## Ir(111) surface with a 1/4 ML (2×2) oxygen overlayer in fcc hollow sites, N atom (bonded to 3 F, and to Ir of the surface) of intact adsorbed NF3, adsorption density 0.98 nm⁻²
r2SCAN ΔSCF on r2SCAN+rVV10 geometries results
remark: its lab check passed, but had no case like this; at best metastable, as a reacted form is lower
E_B(N 1s) (E_F = 0, calibrated to one experimental line): 405.25 eV

## transition state of the gas-phase reaction Hf(CH3O)(MeCp)2(CH3) + C6H5OH → Hf(OC6H5)(CH3O)(MeCp)(CH3) + MeCpH, singlet path; second reactant: a molecular model of a phenolic hydroxyl; surface modeled: an oxidised carbon mask, or a resist; MeCpH: 1-methylcyclopentadiene
ωB97X-D3(BJ) results
length of the Hf-C bond being cleaved: 2.70 Å
Hf-C Mayer bond order (breaking bond): 0.54
length of the H-O bond being cleaved: 1.21 Å
H-O Mayer bond order (breaking bond): 0.42
length of the forming Hf–O bond: 2.15 Å
Mayer bond order (MBO) of the Hf–O bond being formed: 0.50

## Mo Σ7 (321)[-111] symmetric tilt GB (bcc) containing S, Γ = 1/0.93 atoms/nm²
RPBE results
remark: the same calculation in r2SCAN missed its lab check
segregation energy at the most stable site, relative to a substitutional site in bulk Mo (negative = favorable segregation): -2.19 eV

## the intermediate in the aqueous oxidation of the Si-Sn bond of SiH3-SnH3 (a cluster model of SiGeSn) by HO2⁻, 3 further explicit waters, etchant at 1 mol/L, multistep oxidation; at this point: adduct
B3LYP-D4/C-PCM results
Si(central)–Sn(leaving) bond length: 2.618 Å
length of the new Si-O bond: 1.934 Å
entering group–reaction centre–leaving group bond angle: 82 °

## bare Si(100), with buckled dimers (p(2×2)), one impact of a neutral 12 eV He atom, incident along the normal, aimed at a point 0.1 Å from the middle of the widest gap between the top atoms, on a line that passes 2.00 Å from Si 1.4 Å below the top and 0.10 Å from Si 2.7 Å below the top, slab at 0 K, at the moment of the greatest force on the projectile
DFT-r2SCAN results
remark: not checked against measurements; one trajectory, not a mean
potential energy relative to the slab at rest and the projectile at infinity: 10.67 eV

## Si-substituted Hf₀.₅Zr₀.₅O₂ (monoclinic, P21/c) with a Si cation fraction of 6.25%, on a (001) polar-phase template at +1% epitaxial strain, in its own energetically favored orientation, one Hf₁₅Zr₁₅Si₂O₆₄ quasirandom configuration
DFT-PBEsol results
remark: not checked against measurements
mean static relative permittivity at constant strain: 19.0
low-frequency clamped dielectric constant normal to the film, long and twofold axes in-plane: 21.3
mean electronic dielectric constant: 5.02
lowest eigenvalue of the clamped static dielectric tensor: 16.7
intermediate principal component of the static permittivity tensor (clamped): 19.0
largest principal low-frequency dielectric constant, clamped (fixed strain): 21.4

## clean (111) facet of Cu₂O, ordered monolayer of C6H6O (R-OH → RO* + H*, R = phenyl, H* on a surface anion), grafting density 3.23 molecules/nm², 1 per simulation cell
optB88-vdW on rev-vdW-DF2 geometries results
remark: not checked against measurements; a non-stoichiometric surface may be more stable; includes a rearrangement of the surface
monolayer formation energy per molecule from the uncoated substrate and the vapor (negative values favorable): -1.55 eV

## H/Ru(0001) (1 ML, fcc hollow), Si atom (in C7H20NSi, which has no bond to the surface; bonded to 3 C and N) of reacted SiMe3(NEt2) (turned into C7H20NSi (with H from the slab, with no bond to the surface)), adsorption density 0.99 nm⁻²
PBEsol ΔSCF on r2SCAN+rVV10 geometries results
remark: its lab check passed, but had no case like this; other products may be lower; the hole is probably overscreened in this small cell; a charge-transfer final state, so the main line may lie higher
E_B(Si 2p3/2) (E_F = 0, calibrated to one experimental line): 102.45 eV

## the reaction cyclo[CH(SiI3)CHCHCHCH]* → cyclo[CH(SiI2)CHCHCHCH]* + I* on Si-terminated Mo3Si(110)
RPBE//rev-vdW-DF2 results
activation barrier relative to the adsorbed reactant: 0.50 eV
transition-state energy relative to the gas-phase reactant: -0.08 eV

## gaseous TaEt, name: ethyltantalum
ωB97X-D3(BJ) results
Hirshfeld atomic charge of Ta: 0.14 e
ethyl group Hirshfeld charge q(Et): -0.15 e
spin population (Hirshfeld) of the tantalum atom: 1.94
ethyl group Hirshfeld spin population: 0.06

## w-AlN, single-domain (0001) epitaxial film, -2% in-plane biaxial strain
DFT-r2SCAN results
remark: not checked against measurements
effective thin-film piezoelectric coefficient d33,f (substrate-clamped, along the surface normal): 2.56 pm/V

## TiSi2 in Fddd, free-standing 2.34 nm thick (001) film, with a the shortest axis and c the longest, 11 atomic layers, 300 K, current along [1-10]
RPBE on rescaled r2SCAN geometries results
remark: not checked against measurements
ballistic conductance per unit width for a Fermi level shift of -0.2 eV: 14.6 G₀/nm
ballistic conductance per unit width for a Fermi level shift of -0.1 eV: 13.1 G₀/nm
ballistic conductance per unit width for a Fermi level shift of +0.1 eV: 13.1 G₀/nm
ballistic conductance per unit width for a Fermi level shift of +0.2 eV: 14.4 G₀/nm

## HfF₄(-111), ligand transfer F* + Hhfac → hfac* + HF, which hands hfac to a top Hf atom (originally bonded to 6 F), surface area of 1.78 nm² per cell
rev-vdW-DF2//r2SCAN+rVV10 results
remark: not checked against measurements
adsorption energy E_ads prior to reaction, with negative values for exothermic adsorption: -0.79 eV
energy of the separated products relative to the separated reactants: -0.36 eV
E(adsorbed products) − E(separated reactants): -0.80 eV
reaction energy of the product desorption step: 0.44 eV

## gaseous Ru(NH2)⁻, anion of: amidoruthenium
ωB97M-V//ωB97X-D3(BJ) results
remark: a ground state's spin is unsure; spin-contaminated
spin multiplicity of the ground state: 3

## e + SOBr₂ → O + SBr₂+ + 2e (dissociative ionization, gas phase)
PBE0-D3(BJ)//ωB97X-D3(BJ) results
remark: not checked against measurements
0 K thermochemical threshold energy: 13.24 eV

## monoclinic (P21/c) HfO2 with Ce on 12.5% of the cation sites, with the dopants filling adjacent cation planes in turn, normal to the polar phase's a axis, stress-free, Hf28Ce4O64 cell
HSE06 on r2SCAN+rVV10 geometries results
remark: not checked against measurements
relative energy with respect to the ferroelectric Pca2_1 phase: -49.6 meV per formula unit

## (-111) face of bare monoclinic ZrO₂, ordered monolayer of the thiol C11H24S (R-SH → RS* + H*, R = undecyl, H* on a surface anion)
r2SCAN+rVV10 on rev-vdW-DF2 geometries results
remark: this kind of calculation missed its lab check; at one density or more, protons moved, so the layer isn't quite the equation's product
packing density with the lower energy per molecule (2.25 vs. 4.51): 2.25 molecules/nm²

## non-crystalline In-Ga oxide of metal composition In:Ga = 1:1, O atom (neighbours Ga at 1.88 Å (which has 4 O), In at 2.05 Å (5 O), In at 2.23 Å (6 O); 2.46 Å from the defect) at an O vacancy (charge +1; the missing O was bonded to 1 In and 2 Ga; nearest metals Ga at 1.7 Å, Ga at 2.0 Å, In at 2.3 Å, In at 3.5 Å and In at 3.5 Å)
LAK on r2SCAN geometries results
remark: not checked against measurements; a learned potential made the glass; this form is never the stable one in HSE06
¹⁷O isotropic hfcc: -65.9 MHz
smallest-magnitude principal value of the ¹⁷O hyperfine tensor: -55.2 MHz
¹⁷O hyperfine coupling A_yy (intermediate-magnitude principal value): -55.7 MHz
principal ¹⁷O hyperfine coupling constant of largest magnitude: -86.7 MHz

## non-crystalline Ga-Zn oxide of metal composition Ga:Zn = 1:2, Ga atom (bonded to 4 O; 2.96 Å from the defect) at an O vacancy (charge +2; the missing O was bonded to 2 Ga and 2 Zn; nearest metals Ga at 2.1 Å, Zn at 2.4 Å, Zn at 2.8 Å, Ga at 3.0 Å and Zn at 3.4 Å)
LAK on r2SCAN geometries results
remark: such values missed their lab check; a learned potential made the glass; includes a lasting rearrangement of the glass; the sign means little, as η is near 1
⁷¹Ga quadrupole coupling constant (C_Q): 32.1 MHz

## a-SiO₂ with a surface OH coverage of 4.1 per nm², reaction O-H* + HfI4 → O-HfI3* + HI at a full inhibitor layer of butylphosphonic acid (bound by BuPO3H2 + OH* → PC4H10O3* + H2O; 3.4 per nm²), less one molecule per cell,, supercell area 1.45 nm², p_gas = 10 Pa
transition-state theory on rev-vdW-DF2//r2SCAN+rVV10 results
remark: not checked against measurements; an unconfirmed saddle; one patch of a glass that a learned potential made; the slab has a lower form; with estimated vibrations
log10 of the surface reaction rate constant relative to the adsorbed state, k in s⁻¹, T = 250 °C: -0.4

## monoclinic (P21/c) HfO2 with Gd on 6.25% of the cation sites and compensating vacancies on 1.56% of the O sites, clamped to the polar phase's (111) plane at 0% biaxial strain, in its own lowest orientation, one quasi-random Hf30Gd2O63 cell
DFT (LDA) results
remark: not checked against measurements; the monoclinic phase is strongly distorted
shortest pseudocubic lattice parameter: 5.042 Å
intermediate pseudocubic lattice parameter: 5.127 Å
largest of the three pseudocubic cell lengths: 5.306 Å

## β-Si3N4 in P63/m, P on N's site, on the N site with 3 Si neighbours at a mean 1.74 Å, net spin 0 μB at charge 0 and 1 μB at charge -1
DFT-r2SCAN results
remark: one charge is never the lowest (negative U); such energies were too low in their lab check
optical ionization energy (vertical) for electron detrapping from charge -1: 2.26 eV
vertical PL energy, valence band hole captured by the defect at q = -1: 2.73 eV

## C in Fd-3m, No. 227, H–Al defect pair (Hᵢ–Al(C)), lowest formation energy configuration for each q
DFT-HSE06 results
remark: the pair may not be bound
(0/-1) charge transition level above the VBM at -1.5% hydrostatic volume change: 4.651 eV
(0/-1) charge transition level above the VBM at +1.5% hydrostatic volume change: 4.400 eV
E_v-referenced 0/-1 charge-state transition energy at -2% biaxial strain in the (001) plane, most favourable orientation: 4.586 eV
E_v-referenced 0/-1 charge-state transition energy at +2% biaxial strain in the (001) plane, most favourable orientation: 3.935 eV
Fermi level above E_V at which the stable charge state changes between 0 and -1, for the lowest-energy defect orientation at -1% strain under uniaxial stress along [110]: 4.561 eV
Fermi level above E_V at which the stable charge state changes between 0 and -1, for the lowest-energy defect orientation at +1% strain under uniaxial stress along [110]: 4.305 eV

## gas-phase reaction e + SbCl₂I → SbCl₂ + I⁺ + 2e
ωB97M-V//ωB97X-D3(BJ) results
remark: not checked against measurements
0 K thermochemical threshold energy: 12.34 eV

## initially bare (110)-oriented rutile TiO₂ after a surface uptake of 1.7 × 10¹⁴ HF/cm², surface area of 1.15 nm² per cell
r2SCAN+rVV10 results
remark: a rebuilt layer, which a real surface needn't reach; sensitive to the slab's thickness
initial-state mean Bader charge of the surface oxygen atoms that go on to bond 2 added H: -1.04 e
average Bader charge on surface O atoms with 2 added H, after surface modification: -1.21 e

## low-density a-InGaZnO₄ (ρ = 5.24 g/cm³), Ga atom (with a share of the trapped electrons; neighbours O at 1.90, 1.91 and 2.06 Å; nearest metal Zn at 2.50 Å; 1.68 Å from the defect) at an O vacancy (charge 0; the missing O was bonded to 2 Ga and 1 Zn; nearest metals Zn at 1.4 Å, Ga at 1.7 Å, Ga at 2.8 Å, Ga at 3.6 Å and In at 3.7 Å)
LAK ΔSCF on r2SCAN geometries results
remark: not checked against measurements; a learned potential made the glass
Ga 2p XPS binding energy shift vs. the mean over Ga atoms in the defect-free film: -0.35 eV

## Si-terminated IrSi(011) surface with one Si atom at 1.5 Å depth replaced by Ti, axis convention b < a < c
r2SCAN+rVV10 on rescaled rev-vdW-DF2 geometries results
remark: the same calculation in rev-vdW-DF2 missed its lab check on pure metals; a whole plane shifted sideways, so it may depend on the slab's size; reference state: a whole plane shifted sideways, so it may depend on the slab's size
energy change on moving the impurity to this site from an equivalent site 4.5 Å below the surface: 0.12 eV

## an isolated pair of neutral Ni and Sb atoms, lowest electronic state found, head-on collision, by centre-of-mass energy
scalar-relativistic LDA results
remark: not checked against measurements
minimum interatomic separation R_min in a collision at 1000 eV: 0.621 Å
minimum interatomic separation R_min in a collision at 3000 eV: 0.449 Å

## hcp Co in P63/mmc, Hf on Co's site
RPBE results
remark: this method missed its lab check
algebraically smallest eigenvalue of P_ij, the elastic dipole tensor (positive if the crystal expands): 10.8 eV
second-largest principal component of the elastic dipole tensor (positive if the defect expands the lattice): 10.8 eV
highest principal component of the elastic dipole tensor, P_max (positive for expansion of the host): 12.5 eV

## gas-phase reaction Si(OCH3)3(CH2CH2CH3) + SiF(OH)(OSiH3)2 → Si(OCH3)2(CH2CH2CH3)(OSiF(OSiH3)2) + CH3OH, second reactant: a molecular model of a silanol beside a fluoride; surface modeled: silica
ωB97X-D3(BJ) results
reaction entropy change ΔS at 298 K and a pressure of 1 bar: -56.9 J/(mol K)
ΔZPE_rxn: 3.6 kJ mol⁻¹

## GaN:Y (8.33 cat%), layered hexagonal structure with the layers fixed flat, epitaxially strained to the (0001) plane of the wurtzite phase at -2% biaxial strain, single Ga₄₄Y₄N₄₈ SQS
r2SCAN+rVV10 results
remark: the same calculation in HSE06 missed its lab check
computed band gap (counting any defect levels): 2.21 eV

## gas-phase reaction Pt(PF3)2 → Pt(PF3) + PF3
a collision-limit estimate on ωB97M-V//PBE0-D3(BJ) results
remark: not checked against measurements
maximum possible log10 k∞ at 200 °C, k∞ in s⁻¹: -1.4
maximum possible log10 k∞ at 300 °C, k∞ in s⁻¹: 1.9
maximum possible log10 k∞ at 400 °C, k∞ in s⁻¹: 4.3